First-principles data

With rev-vdW-DF2, we obtain for SiH2I2 on θ = 0.5 ML O (threefold hollows, 2×1) on W(110) (0.88 intact molecules per nm²) (remark: at best metastable, as a reacted form is lower in r2SCAN+rVV10) a minimum I-W distance between adsorbate I and surface W of 3.11 Å.